tetragonal Fe₃Co₄Si (space group I4/mmm) by r2SCAN, from the Fermi surface => mean plasma frequency 5.69 eV
trigonal TiCu₃Al₂ (space group P-3m1) by r2SCAN, from the Fermi surface => mean plasma frequency 5.00 eV
YCu2 (space group Imma) by r2SCAN, from the Fermi surface => mean plasma frequency 4.23 eV
cubic FeCo₇ (space group Fm-3m) by r2SCAN, from the Fermi surface => mean plasma frequency 7.06 eV
orthorhombic La₃Co₂Al₃ (space group Cmcm) by r2SCAN, from the Fermi surface => mean plasma frequency 2.11 eV
rhombohedral Cu₄Al₃ (space group R-3) by r2SCAN, from the Fermi surface => mean plasma frequency 6.01 eV
tetragonal Pt₂CuIn (space group P4/mmm) by r2SCAN, from the Fermi surface => mean plasma frequency 5.20 eV
hexagonal Er₃NiAl₃Ge₂ (space group P-62m) by r2SCAN, from the Fermi surface => mean plasma frequency 3.21 eV